ZrHfC2 (R-3m), neutral missing zirconium atom, 28-atom cell, from the pure elements / PBEsol / energy of formation 9.55 eV
Al3InPAs3 (Pm), neutral In-on-Al antisite (next to 4 As), 32-atom cell, from the pure elements / SevenNet-0 (machine-learned potential) / energy of formation 0.72 eV